{"formula": "Cs₃RbPb₂Sn₂", "sg": "No. 73", "xc": "r²SCAN+rVV10", "net magnetic moment [μB/atom]": 0.00}
{"formula": "Li₂MgCdHfO₅", "sg": "No. 5", "xc": "derived from the RPA on the volume (on r²SCAN's orbitals)", "density by the RPA [g/cm³]": 6.44}